First-principles data

O12 Sc6 W1 [R-3, no. 148], element: W | PBEsol+U+V | mean U by linear response 3.97 eV | mean V to the ligands by linear response 1.00 eV | d share of the valence-band top by PBEsol+U+V 2 %